Calculated properties

Crystal, Case, Functional, Remark, Result
P on the Al site at the coincidence interface between Al3Sc(111) and O-terminated α-quartz SiO2(0001), "areal solute density 1/0.87 nm⁻², commensurate 3:4 surface cells, θ = 30°, ε(SiO2) = 1.7%, 1.7%", RPBE, "the same calculation in r2SCAN missed its lab check; an idealized interface, with no sites tried inside the SiO2; the partner has distorted; a lower structure may exist; the conductor would break within itself first; the fracture surfaces are metastable; the bare oxygen-rich face may have a lower form", "change in ideal work of separation per segregant atom, Rice-Wang thermodynamic model, segregant on the Al3Sc fracture surface (negative if embrittling) 0.33 eV"
fcc Cu symmetric tilt Σ5 (310)/[001] GB with Mg solute, 1 solute atom per 0.81 nm², r2SCAN, only its sign was checked against measurements, "solute-induced change in the work of separation per solute atom in the Rice-Wang model, lowest-energy site on either fracture surface (negative = embrittling) 0.01 eV; areal change in separation energy caused by the solute, for the most favorable site on either fracture surface 0.00 J/m2"
B at the Mo(110)/TiN(001) coincidence interface, "areal solute density 1/0.84 nm⁻², commensurate 12:10 surface cells, θ = 26.2°, ε(TiN) = -1.9%, -4.1%", r2SCAN, "this method missed its lab check; an idealized interface, with no sites tried inside the TiN; the fracture surfaces are metastable", "change in ideal work of separation per segregant atom, Rice-Wang thermodynamic model, segregant on the TiN fracture surface (negative if embrittling) 4.11 eV; change in work of separation per unit area, solute on the TiN fracture surface 0.78 J/m2"
Zn at the coincidence interface of Cu(111) with two sheets of graphene, "solute coverage of one atom per 0.66 nm², surface unit cells matched 12:13, relative rotation 16.1°, -1.5% and -1.5% strain on graphene", RPBE+D4, "the same calculation in r2SCAN missed its lab check; an idealized interface, with no sites tried inside the graphene", Rice-Wang work-of-separation change ΔW_sep per segregated atom ending up on the exposed graphene (positive if strengthening) 1.47 eV
interstitial F at the Σ5 (310)[001] symmetric tilt grain boundary in fluorite CoSi2, one solute atom per 0.89 nm², PBEsol, not checked against measurements; the fracture surfaces are metastable, "solute-induced change in the work of separation per solute atom in the Rice-Wang model, solute staying where cleavage leaves it (negative = embrittling) -2.34 eV"
interstitial B at the (211) twin boundary in C11b MoSi2, one solute atom per 0.85 nm², r2SCAN, not checked against measurements, "solute-induced change in the work of separation per solute atom in the Rice-Wang model, solute staying where cleavage leaves it (negative = embrittling) -0.38 eV; solute-induced change in work of separation, without solute migration to a more stable surface site -0.07 J/m2; free surface segregation energy of an interstitial solute relative to bulk MoSi2, solute left in place on cleaving (< 0 when bound) -1.60 eV"
Ti substituting for Ni at the Σ3 (111)[1-10] symmetric tilt grain boundary in CsCl-type NiAl, one solute atom per 0.57 nm², RPBE, not checked against measurements, "solute-induced change in the work of separation per solute atom in the Rice-Wang model, lowest-energy site on either fracture surface (negative = embrittling) -0.55 eV"
O at the symmetric [1-210] tilt grain boundary with (10-12) boundary plane in hcp Ti, 1 solute atom per 0.81 nm², RPBE, only its sign in r2SCAN was checked against measurements; the host has moments that may be an artifact, "solute-induced change in the work of separation per solute atom in the Rice-Wang model, solute staying where cleavage leaves it (negative = embrittling) 0.20 eV"
Mg at the Al Σ11 (113) symmetric tilt GB with [1-10] tilt axis (fcc), 1 solute atom per 0.93 nm², r2SCAN, only its sign was checked against measurements, "solute-induced change in the work of separation per solute atom in the Rice-Wang model, lowest-energy site on either fracture surface (negative = embrittling) -0.24 eV; areal change in separation energy caused by the solute, for the most favorable site on either fracture surface -0.04 J/m2"
S on the Al site at the (112)[1-10] symmetric tilt grain boundary in θ-CuAl2, 1 solute atom per 0.83 nm², PBEsol, not checked against measurements; the fracture surfaces are metastable, "solute-induced change in the work of separation per solute atom in the Rice-Wang model, lowest-energy site on either fracture surface (negative = embrittling) -1.63 eV"
"Si-site C at the commensurate B20 CoSi(001)/TiN(111) heterointerface, Ti-terminated on the TiN side", "areal solute density 1/1.15 nm⁻², commensurate 6:15 surface cells, θ = 0°, ε(TiN) = 1.5%, -2.4%", RPBE, "the same calculation in r2SCAN missed its lab check; an idealized interface, with no sites tried inside the TiN; the interface was relaxed in a higher electronic state; the conductor would break within itself first", "change in ideal work of separation per segregant atom, Rice-Wang thermodynamic model, segregant on the CoSi fracture surface (negative if embrittling) 0.74 eV"
Cl-for-Ru substitution at the Σ7 (321)[-111] STGB of CsCl-type RuAl, 1 solute atom per 1.00 nm², PBEsol, not checked against measurements, "solute-induced change in the work of separation per solute atom in the Rice-Wang model, lowest-energy site on either fracture surface (negative = embrittling) -3.56 eV"